Simulation summary

MgZrRuIn (P4mm), (110) surface, 11.6 Å film; PBE; WF 4.06 eV
monoclinic CuF2, (010) surface, 11.6 Å film; PBE; WF 7.17 eV
CrSiTe3, neutral Si-on-Cr antisite in a sheet, 30-atom cell; LAK; WF 4.40 eV
FeB-type TiSi (Pnma), (001) surface, 7.4 Å film; rev-vdW-DF2; WF 4.23 eV